Simulation summary

Calculations on a Ga atom (bonded to 4 O; 3.44 Å from the defect) at interstitial H (charge -1; as a hydroxyl; nearest metals In at 2.3 Å, Ga at 2.5 Å, In at 2.5 Å, Ga at 2.8 Å and Zn at 3.0 Å) in amorphous InGaZnO4 (cooled at 3 K/ps) with HSE06 on r²SCAN geometries (remark: such values missed their lab check; a learned potential made the glass; metals trap two of the electrons, and in HSE06 such forms are almost never as stable as charge +1) yield a ⁷¹Ga quadrupole coupling constant (C_Q) of 21.3 MHz.